First-principles data

- α-cristobalite SiO2(101) with a single-silanol density of 4.9 nm⁻², band of the torsion of OH bonded to Si (one mode per cell) at the reacting site before the step O-HfCl3* + H2Se → O-HfCl2(SeH)* + HCl (earlier: HfCl4 binds at O-H and loses Cl as HCl), 1.6 nm² surface cell: HSE06-D3(BJ) (remark: not checked against measurements) surface-normal component of the infrared intensity per cell 3.3 km/mol
- H-terminated Si(100)-(2×1) (one H per dimer atom), band of the antisymmetric Al-C stretch of CH3 bonded to Al (one mode per cell) at the reacting site after the step Si-H* + AlMe3 → Si-AlMe2* + CH4, 1.2 nm² surface cell: rev-vdW-DF2 (remark: not checked against measurements; the product may have lower forms) surface-normal component of the infrared intensity per cell 0.1 km/mol
- β-Si3N4(0001) with surface densities of 6.0 nm⁻² for NH2 and 6.0 nm⁻² for NH, band of the Si-N stretch of NH2 bonded to Si (mixed with the motion of the slab's own bonds; rock of NH2 bonded to Si; 7 modes per cell) at the reacting site after the step N-MoF5* + N2H4 → N-MoF4(NHNH2)* + HF (earlier: MoF6 binds at N-H and loses F as HF; one surface proton had also moved), 1.5 nm² surface cell: r2SCAN+rVV10 (remark: not checked against measurements; the product may have lower forms) surface-normal component of the infrared intensity per cell 54 km/mol